r2SCAN+rVV10 predicts that the band of the Hf-O stretch of OH bonded to Hf and Ti (mixed with the Hf-O stretch of O bonded to Hf and Ti; skeletal bend at Ti bonded to three Cl and two O; one mode per cell) at the reacting site after the step Hf-O-H* + TiCl4 → Hf-O-TiCl3* + HCl (earlier: HfCl4 binds at O-H and loses Cl as HCl, then H2O replaces the grafted group's Cl with OH, releasing HCl (three times)) on α-cristobalite SiO2(101) with 4.9 single silanols per nm² (1.6 nm² cell) (remark: such values missed their lab check in r2SCAN+rVV10; the product may have lower forms) has a harmonic wavenumber of 553 cm-1.